Simulation summary

Q: What does r²SCAN+rVV10 give for one Cu atom adsorbed on the Ag(111) slab with an applied equibiaxial tensile strain of 3%?
A: The distance to the nearest Ag atom (at its lowest site) is 2.52 Å, the height above the clean surface's outermost atom (at its lowest site) is 1.80 Å, the Bader charge (at its lowest site) is 0.03 e, the magnitude of its Hirshfeld spin moment (at its lowest site) is 0.00 μB and the energy in the hcp hollow less that in the fcc hollow is 0.010 eV.